Calculated properties

Al3NiRu (I4mm, no. 107) by PBE → a 3.086 Å, unit-cell edge length c 14.05 Å, density 5.976 g/cc, average nearest-neighbor distance 2.533 Å, distance from ruthenium to the closest atom in its first coordination shell 2.529 Å, maximum first-shell bond length around ruthenium 3.086 Å